- an O vacancy in amorphous InGaZnO4 of low density (4.75 g/cm³), 168-atom sample no. 4: r²SCAN + transition-state theory (remark: a learned potential made the glass; not checked against measurements; corrected for the glass's own relaxation) diffusion activation energy of the defect (charge state +2, 100–400 °C) 1.30 eV, lg(D0 / cm² s⁻¹), charge state +2, Arrhenius fit over 100–400 °C -1.2